Relaxed structures from a DFT study of interstitial C near the interface of amorphous HfO2 on amorphous InGaZn4O7

They can include metastable forms and reference structures, such as a clean host or a free molecule. Learned potentials proposed many of the starting structures, and made any amorphous part.

A periodic cell (CGa11Hf40In11O157Zn44, charge +2), relaxed in HSE06:
264
Lattice="11 0 0 0 11 0 0 0 26.5684" pbc="T T T"
O 4.443 8.598 0.044
O 10.949 7.156 0.545
O 2.938 6.506 0.603
O 9.756 9.554 0.821
O 6.779 9.026 0.931
In 1.529 2.534 0.974
Zn 7.359 7.16 1.13
Zn 0.252 10.779 1.073
O 6.193 5.593 1.304
Zn 2.921 8.408 1.383
O 5.165 0.019 1.502
Zn 5.904 1.835 1.467
O 1.269 4.516 1.467
O 1.915 9.977 1.58
In 8.027 10.533 1.584
Zn 4.423 6.034 1.935
O 10.905 1.596 2.014
Zn 10.198 7.922 2.209
Zn 3.355 0.08 2.254
O 7.853 1.466 2.253
O 2.665 1.878 2.567
O 5.385 3.295 2.585
Zn 5.581 9.203 2.551
O 8.909 4.138 2.703
Zn 6.927 4.405 2.716
Ga 9.332 2.382 2.779
O 8.447 7.268 2.791
O 4.28 7.839 2.811
Zn 1.482 5.199 3.232
O 3.468 5.473 3.602
O 7.104 9.995 3.586
O 0.119 6.518 3.667
Zn 1.004 1.864 3.793
In 3.768 3.264 3.801
O 10.303 9.172 3.92
O 4.054 10.537 4.05
In 9.051 5.718 4.152
Zn 5.83 0.244 4.446
O 1.746 3.57 4.448
O 9.995 1.871 4.498
Ga 3.705 7.122 4.522
Zn 8.25 8.693 4.474
O 7.098 4.884 4.636
O 2.231 8.342 4.614
Zn 10.177 10.933 4.748
Ga 0.437 7.945 4.793
O 1.316 0.302 5.131
O 5.044 2.085 5.058
Ga 2.774 10.025 5.207
Zn 6.405 3.368 5.532
O 8.297 7.188 5.692
O 5.091 7.411 5.671
O 10.042 4.944 5.881
Zn 1.035 4.663 5.963
Zn 9.58 3.047 6.121
Zn 6.537 6.146 6.109
O 8.928 10.403 6.125
O 2.334 6.031 6.375
O 6.049 10.857 6.413
O 0.081 7.911 6.583
Ga 1.208 1.319 6.707
Zn 4.688 1.304 6.794
O 7.796 2.406 6.756
Zn 5.393 8.986 6.77
O 0.46 2.955 6.95
O 5.384 4.508 6.919
O 3.359 9.527 6.905
Ga 7.724 0.498 6.978
In 9.479 6.54 7.357
Zn 10.2 9.533 7.387
O 2.874 1.124 7.455
Zn 3.708 5.248 7.505
Zn 1.946 7.55 7.619
O 0.15 0.24 7.753
O 7.657 5.496 8.019
O 6.377 8.311 8.364
O 5.27 2.002 8.526
In 6.601 3.635 8.455
Ga 2.683 10.41 8.49
O 7.748 0.233 8.781
Zn 0.637 3.848 8.761
O 10.707 5.557 8.785
O 9.427 8.353 8.774
O 2.611 4.089 8.931
O 3.514 6.833 8.889
O 1.499 9.017 8.86
Zn 3.331 2.303 9.247
Zn 4.648 8.307 9.429
Ga 0.262 0.863 9.489
Zn 5.765 0.493 9.608
In 6.765 6.414 9.642
O 4.219 10.201 9.615
In 7.737 9.305 9.808
O 2.06 0.691 9.869
O 10.706 2.532 9.854
O 5.375 4.855 10.082
In 10.982 8.874 10.318
O 7.38 3.073 10.428
O 10.166 10.797 10.445
Zn 8.255 1.306 10.497
In 3.309 5.44 10.455
Ga 10.303 5.883 10.526
O 6.047 7.946 10.846
O 8.447 6.076 10.917
O 4.075 2.025 11.068
O 6.895 10.923 11.098
O 0.53 7.088 11.171
Zn 5.574 3.268 11.37
O 8.924 8.809 11.512
In 3.359 10.915 11.527
Zn 8.441 4.218 11.641
Zn 10.755 2.562 11.811
O 10.445 4.501 11.755
O 1.643 9.721 11.991
O 2.329 4.486 12.103
O 3.704 6.823 12.123
Zn 9.433 10.541 12.277
O 9.083 1.518 12.364
Zn 2.031 7.87 12.363
Zn 2.736 2.585 12.487
Ga 5.175 7.893 12.514
Zn 8.319 7.334 12.59
O 4.699 9.666 12.659
Zn 6.375 10.745 12.947
O 1.006 1.797 13.037
O 5.111 3.9 13.201
Zn 0.597 5.298 13.155
O 3.671 0.901 13.447
O 6.505 6.982 13.419
O 8.169 4.059 13.55
Zn 3.559 5.168 13.475
Zn 1.094 10.719 13.672
O 6.568 1.554 13.806
Ga 8.289 2.244 13.944
O 10.21 9.865 13.924
Zn 6.483 5.02 13.954
O 9.5 6.602 13.975
O 1.409 6.937 13.951
O 7.172 9.527 14.257
Zn 10.774 7.994 14.389
Hf 4.787 2.175 14.649
Zn 4.001 10.123 14.612
O 10.904 4.21 14.7
O 2.869 3.054 14.788
O 4.472 8.122 14.882
O 2.182 9.426 14.916
Hf 0.932 2.488 15.078
O 9.489 1.614 15.241
O 3.319 5.57 15.303
Hf 9.24 5.16 15.397
Hf 8.735 10.265 15.359
O 1.054 0.59 15.53
Hf 6.485 7.84 15.481
O 7.213 5.891 15.59
Hf 2.624 7.415 15.683
O 4.711 0.649 16.007
O 5.155 3.608 16.095
O 7.997 3.679 16.148
O 8.44 8.355 16.142
O 0.612 7.986 16.276
O 7.504 0.551 16.356
Hf 1.243 10.019 16.719
O 10.158 10.017 16.704
O 1.54 3.061 16.933
Hf 3.245 4.251 16.855
O 5.957 9.27 16.975
O 5.446 6.753 17.056
O 9.709 6.059 17.153
Hf 8.7 2.076 17.26
Hf 6.49 4.846 17.316
O 2.926 8.703 17.313
Hf 10.005 8.033 17.543
Hf 5.897 0.223 17.558
O 2.533 6.036 17.662
O 10.034 3.551 17.793
O 2.375 0.341 17.942
Hf 4.667 8.226 18.16
O 10.27 1.193 18.385
O 4.783 4.451 18.379
O 7.489 3.356 18.522
O 0.296 9.602 18.676
O 7.691 0.728 18.78
Hf 0.632 2.795 18.846
O 7.58 6.051 18.773
O 8.7 8.822 18.936
O 4.901 10.106 18.996
C 2.019 0.707 19.062
O 2.485 3.763 19.052
Hf 9.208 4.879 19.143
O 5.223 1.688 19.194
O 0.435 7.242 19.315
Hf 9.465 10.725 19.535
Hf 1.901 5.814 19.575
O 0.224 4.697 19.661
O 5.665 7.566 19.821
Hf 4.247 3.418 20.02
O 2.344 10.791 20.068
Hf 7.693 7.68 20.248
Hf 7.287 2.168 20.345
O 2.9 7.73 20.303
Hf 1.117 8.822 20.316
Hf 4.529 0.2 20.59
O 8.84 3.576 20.614
O 9.085 6.383 20.842
O 0.402 2.276 20.866
O 8.936 1.057 20.973
O 3.428 5.133 21.034
O 10.979 10.495 21.011
O 5.953 3.62 21.078
O 3.422 1.826 21.195
O 8.399 9.547 21.307
O 6.298 0.596 21.365
Hf 4.662 7.512 21.601
Hf 1.573 0.969 21.81
O 4.719 9.599 21.842
O 10.953 8.178 22.013
O 6.706 8.045 22.128
Hf 9.72 2.535 22.168
O 1.209 6.076 22.291
O 5.641 5.982 22.549
Hf 10.015 6.256 22.636
O 7.656 2.562 22.663
Hf 9.919 9.962 22.747
Hf 6.684 10.073 22.653
O 1.874 9.796 22.77
Hf 6.389 4.205 23.006
O 10.226 4.307 22.974
Hf 2.76 4.852 22.975
O 10.963 0.984 23.099
O 1.637 3.307 23.055
O 3.469 7.275 23.253
Hf 1.48 7.841 23.431
O 8.109 5.561 23.453
O 4.499 3.628 23.618
O 8.305 10.901 23.614
O 2.444 1.116 23.742
O 8.947 8.132 23.661
Hf 7.062 7.186 24.11
O 5.753 0.762 24.176
O 6.135 9.037 24.449
O 9.536 2.272 24.537
O 10.949 9.544 24.545
Hf 0.655 2.46 24.616
O 10.984 6.784 24.559
Hf 7.629 1.548 24.675
Zn 9.144 4.252 24.789
O 2.424 5.674 24.83
Hf 1.92 10.504 24.849
Hf 4.092 1.996 24.853
O 7.203 3.623 24.981
O 5.593 6.152 25.184
O 2.251 8.512 25.199
Hf 3.857 7.145 25.409
O 3.699 0.069 25.691
O 2.417 2.899 25.734
O 10.95 4.098 25.706
Hf 9.876 8.165 25.659
O 8.172 7.147 25.893
O 0.818 0.839 25.99
Hf 5.556 10.21 26.098
O 7.325 0.413 26.3
Zn 5.964 4.456 26.284
O 5.187 2.636 26.365
Hf 1.069 5.655 26.389

A periodic cell (CGa11Hf40In11O157Zn44, charge +2), relaxed in HSE06:
264
Lattice="11 0 0 0 11 0 0 0 26.5684" pbc="T T T"
O 2.944 6.449 0.571
O 10.935 7.128 0.572
O 6.752 9.025 0.927
O 9.727 9.528 0.892
In 1.498 2.529 0.96
Zn 7.33 7.163 1.143
Zn 0.206 10.778 1.085
O 6.177 5.588 1.307
Zn 2.896 8.394 1.306
O 5.148 0.014 1.495
Zn 5.875 1.832 1.467
O 1.242 4.509 1.462
O 1.901 9.976 1.506
In 7.995 10.53 1.599
Zn 4.397 6.005 1.921
O 10.875 1.588 2.024
Zn 3.329 0.071 2.223
Zn 10.182 7.912 2.232
O 7.815 1.462 2.278
Zn 5.547 9.211 2.539
O 2.638 1.868 2.554
O 5.354 3.301 2.578
O 8.89 4.128 2.703
Zn 6.909 4.397 2.713
Ga 9.305 2.371 2.788
O 8.424 7.257 2.804
O 4.246 7.839 2.759
Zn 1.461 5.193 3.225
O 3.445 5.478 3.603
O 7.079 9.978 3.588
O 0.102 6.508 3.683
Zn 0.982 1.858 3.786
In 3.741 3.255 3.793
O 10.293 9.158 3.941
O 4.036 10.526 4.025
In 9.033 5.704 4.153
Zn 5.811 0.241 4.434
O 1.727 3.562 4.443
O 9.975 1.861 4.505
Ga 3.708 7.149 4.469
Zn 8.229 8.674 4.467
O 7.078 4.874 4.631
O 2.22 8.337 4.626
Zn 10.165 10.923 4.749
Ga 0.429 7.932 4.81
O 1.307 0.299 5.129
O 5.022 2.08 5.052
Ga 2.767 10.027 5.202
Zn 6.38 3.363 5.53
O 5.077 7.422 5.638
O 8.273 7.177 5.698
O 10.018 4.93 5.882
Zn 1.008 4.643 5.962
Zn 9.563 3.033 6.123
Zn 6.514 6.147 6.087
O 8.922 10.403 6.133
O 2.279 6 6.427
O 6.044 10.853 6.4
O 0.058 7.902 6.596
Ga 1.198 1.309 6.706
Zn 4.678 1.284 6.786
O 7.779 2.402 6.756
Zn 5.387 8.982 6.761
O 5.39 4.525 6.921
O 3.379 9.563 6.895
Ga 7.712 0.494 6.976
O 0.439 2.939 6.953
In 9.468 6.528 7.353
Zn 10.179 9.528 7.391
O 2.867 1.138 7.457
Zn 3.7 5.238 7.489
Zn 1.893 7.495 7.665
O 0.165 0.216 7.764
O 7.676 5.475 8.036
In 6.617 3.627 8.447
O 6.377 8.298 8.351
O 5.283 1.999 8.506
Ga 2.685 10.402 8.483
O 7.75 0.221 8.779
Zn 0.644 3.848 8.755
O 10.735 5.574 8.772
O 9.423 8.354 8.793
O 2.617 4.08 8.932
O 3.525 6.826 8.89
O 1.513 9 8.867
Zn 3.343 2.296 9.223
Zn 4.653 8.304 9.42
Ga 0.276 0.86 9.493
Zn 5.784 0.503 9.606
In 6.769 6.417 9.633
O 4.236 10.2 9.602
O 10.706 2.529 9.841
In 7.734 9.302 9.821
O 2.073 0.683 9.868
O 5.399 4.847 10.086
In 10.985 8.889 10.321
O 7.403 3.052 10.423
In 3.339 5.427 10.441
Zn 8.29 1.285 10.502
Ga 10.312 5.894 10.51
O 10.178 10.818 10.476
O 6.06 7.956 10.841
O 8.458 6.08 10.906
O 4.104 2.021 11.036
O 6.911 10.926 11.102
O 0.527 7.097 11.177
Zn 5.601 3.251 11.361
O 8.949 8.828 11.526
In 3.401 10.913 11.507
Zn 8.455 4.214 11.619
O 10.457 4.5 11.725
Zn 10.747 2.558 11.797
O 1.675 9.711 11.957
O 2.353 4.476 12.087
O 3.735 6.825 12.111
Zn 2.053 7.861 12.34
Zn 9.453 10.534 12.332
O 9.096 1.504 12.393
Zn 2.738 2.572 12.437
Ga 5.193 7.908 12.525
Zn 8.351 7.336 12.568
O 4.759 9.698 12.662
O 1.011 1.8 13.007
Zn 6.453 10.752 12.97
Zn 0.63 5.277 13.115
O 5.128 3.902 13.192
O 3.65 0.934 13.408
Zn 3.583 5.175 13.443
O 6.556 7.009 13.398
O 8.18 4.054 13.531
Zn 1.146 10.719 13.61
O 6.579 1.568 13.81
Zn 6.497 5.043 13.913
O 1.453 6.899 13.926
Ga 8.301 2.237 13.966
O 9.518 6.604 13.958
O 10.264 9.854 13.983
O 7.29 9.579 14.297
Zn 10.821 7.964 14.36
Hf 4.782 2.182 14.624
O 10.897 4.188 14.634
Zn 4.07 10.122 14.587
O 2.857 3.045 14.833
O 4.546 8.103 14.817
O 2.262 9.388 14.824
Hf 0.907 2.47 15.055
O 9.516 1.619 15.273
Hf 9.234 5.129 15.329
O 3.385 5.549 15.279
O 1.073 0.553 15.462
Hf 6.534 7.862 15.462
Hf 8.844 10.253 15.467
O 7.221 5.899 15.559
Hf 2.685 7.384 15.644
O 4.755 0.601 15.921
O 5.144 3.562 16.11
O 7.966 3.675 16.115
O 0.666 7.975 16.235
O 8.488 8.354 16.168
O 7.549 0.522 16.402
Hf 1.367 9.991 16.614
Hf 3.204 4.224 16.823
O 1.436 3.094 16.899
O 10.289 9.95 16.904
O 5.467 6.784 17.017
O 6.012 9.287 16.982
O 9.734 6.014 17.074
O 3.009 8.714 17.231
Hf 8.632 2.114 17.287
Hf 6.463 4.865 17.28
Hf 10.044 7.92 17.512
Hf 5.865 0.254 17.553
O 2.497 6.063 17.585
O 2.502 0.535 17.761
O 9.971 3.58 17.829
Hf 4.723 8.253 18.14
O 4.739 4.526 18.328
O 10.139 1.234 18.407
O 7.428 3.4 18.525
C 1.637 0.57 18.661
O 7.596 6.112 18.716
O 7.591 0.751 18.818
Hf 0.572 2.833 18.823
O 1.027 10.329 18.75
O 2.433 3.811 18.987
O 8.867 8.827 18.97
O 4.855 10.147 18.962
O 0.518 7.629 19.128
O 5.181 1.736 19.171
Hf 9.139 4.892 19.177
Hf 1.88 5.921 19.501
O 0.185 4.88 19.592
Hf 9.336 10.8 19.599
O 5.689 7.611 19.814
Hf 4.21 3.473 19.972
Hf 7.718 7.735 20.252
Hf 7.189 2.206 20.382
O 2.889 7.708 20.354
Hf 1.238 9.011 20.457
Hf 4.435 0.23 20.568
O 8.785 3.607 20.634
O 2.527 10.585 20.735
O 0.359 2.322 20.816
O 9.075 6.407 20.829
O 8.842 1.107 20.994
O 3.351 5.141 20.993
O 10.875 10.483 20.998
O 3.378 1.956 21.133
O 5.891 3.672 21.083
O 8.338 9.597 21.283
O 6.213 0.657 21.406
Hf 4.669 7.542 21.605
Hf 1.601 1.072 21.803
O 4.782 9.586 21.831
O 10.973 8.156 22.04
O 6.742 8.023 22.131
Hf 9.684 2.55 22.179
O 1.171 6.027 22.3
O 5.598 5.988 22.542
Hf 9.99 6.266 22.64
Hf 6.668 10.089 22.625
O 7.609 2.596 22.672
Hf 9.949 9.946 22.82
Hf 2.715 4.794 22.926
O 1.606 3.233 23.007
Hf 6.343 4.224 23.031
O 10.2 4.314 22.975
O 1.707 9.695 22.975
O 10.935 0.996 23.066
O 3.486 7.331 23.274
O 8.083 5.565 23.449
Hf 1.479 7.736 23.497
O 4.457 3.614 23.623
O 8.302 10.918 23.597
O 8.953 8.126 23.664
O 2.417 1.064 23.765
Hf 7.058 7.199 24.111
O 5.732 0.753 24.209
O 6.147 9.047 24.436
O 9.513 2.275 24.518
Hf 0.625 2.425 24.614
O 10.934 6.755 24.591
Hf 7.608 1.541 24.674
O 10.812 9.636 24.7
Zn 9.123 4.254 24.792
O 2.373 5.692 24.758
Hf 4.055 1.976 24.863
Hf 1.875 10.447 24.918
O 7.191 3.62 25
O 5.591 6.119 25.165
O 2.158 8.441 25.296
Hf 3.861 7.111 25.391
O 3.678 0.054 25.711
O 2.391 2.916 25.716
O 10.933 4.082 25.699
Hf 9.852 8.152 25.705
O 8.138 7.154 25.905
O 0.789 0.865 26.02
Hf 5.548 10.214 26.077
O 7.322 0.414 26.307
Zn 5.951 4.439 26.297
O 5.153 2.631 26.372
Hf 1.051 5.643 26.373
O 4.435 8.583 26.561
